Computed values

MnNi14Sn (P4/mmm, no. 123) by BEEF-vdW (remark: doubtful: it includes the strain energy of another functional's geometry) -> energy of formation 0.0 eV per atom
V2Se3SH2 (R3m) by PET-OMAD-S+D3(BJ) (machine-learned potential) (remark: doubtful: it relaxed to a cell whose proportions differ from the given one's by over 8%) -> energy of formation -0.6 eV per atom
V2Hf2O7 (C2/m, no. 12) by PBEsol -> energy of formation -2.8 eV per atom
VTe3 (Cmcm) by SG4 (remark: doubtful: it includes the strain energy of another functional's geometry) -> energy of formation -0.3 eV per atom
Nb2Se (C2/m, no. 12) by MACE-MPA-0 (machine-learned potential) -> energy of formation -0.5 eV per atom
FeCoPd4 (P2_1/m, no. 11) by PET-OMat-S (machine-learned potential) -> energy of formation 0.0 eV per atom
Y2Rh4In3 (P-3m1) by AM05 (remark: doubtful: it includes the strain energy of another functional's geometry) -> energy of formation -0.6 eV per atom
Ag2GaAsSe4 (I-4, no. 82) by PBEsol+D3 -> energy of formation -0.1 eV per atom